Calculated properties

DFT-r2SCAN run on stannite Cu₂CoSiS₄(101) slab, a half-occupied layer of Co termination above S finished: surface energy = 0.72 J/m²
r²SCAN with HSE06 band edges run on KNa₂O(OH) (I4mm), oxygen self-interstitial (Oᵢ) (remark: further charges may be stable) finished: transition level above valence band (0/-2) = 2.65 eV, transition level below conduction band (0/-2) = 1.20 eV
r²SCAN with HSE06 band edges run on lutetium pyrogermanate (Lu₂Ge₂O₇) (P1̄), lutetium antisite on the germanium site (Lu(Ge)), Wyckoff 2i, x = 0.23, y = 0.94, z = 0.35, growth conditions giving the defect its lowest formation energy finished: formation energy with Fermi level in mid gap = 2.51 eV
r²SCAN+rVV10 with HSE06 band edges run on Cs₂Ba₃Cu₂Sb₂S₁₀ (C2/m), fluorine replacing sulfur (F(S)), on the 8j site with fractional coordinates 0.17, 0.26, 0.23 finished: emission width at 300 K (hole capture at charge -2) = 0.45 eV
DD-RSH-CAM run on NaBS2O8 (P2/c), interstitial H finished: transition level above valence band (+1/-1) = 7.37 eV, transition level below conduction band (+1/-1) = 4.40 eV
DFT-HSE06 run on LaCuMnSe₃(101) slab (P2₁/m), Se termination above Mn, from the bulk band edges finished: electron affinity = 4.35 eV
r²SCAN+rVV10 run on C₁₆H₁₇ClO₂Sn(010) slab (Cc), H termination above H (out of HC), C₂Cl (out of HC₄Cl), H (out of H₂C), C (out of HC₂), HC, HC, HC (out of HC₂), HC (out of H₂C), O, H, HC₂ (out of HC₄Cl), H₃C, C (out of HC), H and Sn finished: outer atoms move out from slab middle (H) = -0.05 Å
DFT-r2SCAN run on Ba₃BiRu₂O₉(010) slab (C2/c), a half-occupied layer of Ba₂Bi₂ termination above O, from the bulk band edges finished: ionization potential = 3.17 eV
DFT-HSE06 run on α-Al2O3 (R-3c), F on O's site next to a vacancy of Al (remark: F_O–v_Al(+3) can rearrange into a lower defect; the host may rearrange around F_O–v_Al(+3); v_Al(+3) can rearrange into a lower defect; the host may rearrange around v_Al(+3); v_Al can rearrange into a lower defect) finished: binding energy (positive if they attract) (Fermi level at the valence band's top) = 0.26 eV
r²SCAN+rVV10 run on Ba2Pt (P-3m1) finished: calculated layer band gap = 0.00 eV
DFT-HSE06 run on cubic BAs (F-43m), Si on B's site next to Si on B's site finished: binding energy (positive if they attract) (Fermi level at the valence band's top) = -0.47 eV, binding energy (positive if they attract) (Fermi level at mid-gap) = -0.47 eV, binding energy (positive if they attract) (Fermi level at the conduction band's bottom) = 0.25 eV, binding energy (positive if they attract) (between neutral defects) = 0.25 eV
DFT-r2SCAN run on alpha-iron disilicide(100) slab, a half-occupied layer of Si termination above Fe finished: tensile surface stress averaged over directions = 1.2 N/m
DFT-r2SCAN run on Pd₇Se₂ (P2₁/c), single hafnium impurity atom (remark: it replaces Se) finished: heat of solution at saturation = 1.39 eV, change of volume = 5.0 Å³ per solute atom
r²SCAN with HSE06 band edges run on strontium hexafluorozirconate (SrZrF₆) (Cmme), fluorine vacancy (V(F)), Wyckoff 16o, x = 0.19, y = 0.13, z = 0.74 finished: transition level above valence band (+1/0) = 6.30 eV, transition level below conduction band (+1/0) = 2.42 eV
DFT-HSE06 run on defect chalcopyrite zinc thiogallate, fluorine replacing sulfur (F(S)) finished: transition level above valence band (+1/-1) = 2.46 eV, transition level below conduction band (+1/-1) = 1.08 eV
DFT-r2SCAN run on Fe₃AlC(112̄0) slab (R3̄m), a half-occupied layer of Fe termination above FeAlC finished: tensile surface stress averaged over directions = 1.4 N/m
DFT-r2SCAN run on Li₂SrGeS₄(100) slab (I4̄2m), 2 S termination above Li₂SrGe, from the bulk band edges finished: ionization potential = 6.78 eV
r²SCAN with HSE06 band edges run on CaSc₂TiO₆ (R3), zirconium replacing scandium (Zr(Sc)), lattice site 3a (0 0 0.22), growth environment most favourable for its incorporation (remark: further charges may be stable) finished: formation energy with Fermi level at valence band top (charge +1) = -4.20 eV, formation energy with Fermi level at valence band top (charge 0) = -0.07 eV
DFT-HSE06 run on α-aluminium arsenate, aluminum antisite on the arsenic site (Al(As)) finished: transition level above valence band (-1/-2) = 3.61 eV, transition level below conduction band (-1/-2) = 2.68 eV
DFT-HSE06 run on Li₃SmSb₂ (P3̄m1), tellurium replacing antimony (Te(Sb)) (remark: 4f levels left out) finished: transition level above valence band (+1/0) = 0.07 eV, transition level below conduction band (+1/0) = 0.00 eV
DFT-r2SCAN run on beta′-Mg₉Si₅, neutral magnesium vacancy (V(Mg)), 6h site at (0.35, 0.07, 0.25), Mg-rich conditions finished: defect formation energy = 0.97 eV
r²SCAN+rVV10 run on MnPtSe₄ (C2/m) finished: exfoliation energy = 20.5 meV/Å², exfoliation energy = 78 meV/atom, layer ionisation energy = 5.59 eV
DFT-r2SCAN run on AgCu₂PSe₄(101) slab (I4̄2m), a half-occupied layer of Ag termination above Se, from the bulk band edges finished: ionization potential = 4.77 eV
DFT-r2SCAN run on La₃ONSe₂(010) slab (C2/m), La₃ONSe₂ termination above La₃ONSe₂ finished: surface energy = 0.92 J/m²
r²SCAN with HSE06 band edges run on Ag₂CuAsO₄ (P1) (remark: only lower bounds) finished: p type limit above valence band = -0.28 eV, n type limit below conduction band = 0.04 eV
DFT-r2SCAN run on Na₃AlS₃(001) slab (P2₁/c), S termination above Na finished: filled surface states above valence top = 0.20 eV, empty surface states below conduction bottom = 0.14 eV, tensile surface stress averaged over directions = 0.1 N/m
DFT-HSE06 run on wurtzite AlN (P63mc), B on Al's site next to a vacancy of N (remark: B_Al–v_N can rearrange into a lower defect) finished: transition level above valence band (0/-1) = 4.75 eV, transition level below conduction band (0/-1) = 0.85 eV
PBE0 run on cubic yttrium(III) oxide (Ia3̄), germanium–vacancy defect pair (Ge(Y)–V(Y)) (remark: the host may rearrange around Ge_Y–v_Y(+1)) finished: transition level above valence band (+1/-2) = 2.14 eV
DFT-r2SCAN run on orthorhombic molybdenum digermanide, single antimony impurity atom (remark: it replaces Ge) finished: heat of solution at saturation = 0.37 eV, change of volume = 6.8 Å³ per solute atom
DFT-r2SCAN run on SnO2 (Pbcn), (010) surface, ending in 2 O over 2 Sn finished: surface energy = 1.68 J/m²
DFT-r2SCAN run on CsVO₂(SeO₃) (P2₁), (100)-oriented surface, Cs termination above O, O, a half-occupied layer of O, V and Se finished: filled surface states above valence top = 0.21 eV, tensile surface stress averaged over directions = 0.0 N/m
DFT-HSE06 run on Al₂Si₄O₁₀(O₂) (P1̄), (001)-oriented surface, 2 O termination above O, from the bulk band edges finished: ionization potential = 8.51 eV